Computed values

rhombohedral BaAuBH₄ (R3m, no. 160) was studied in DFT-HSE06, where its calculated smallest valence-to-conduction band separation at the same k-point equals 3.09 eV.

monoclinic Ga₂Br₃Cl (Cm, no. 8) was studied in r2SCAN+rVV10, where its calculated band gap equals 2.99 eV.

PbPtF4 (I4/mcm) was studied in r2SCAN+rVV10, where its formation energy per atom equals -1.88 eV atom⁻¹.

Within DFT-r2SCAN, Rb2LiPO4 (F-43m) is found to have a net spin moment of 0.00 μB per atom.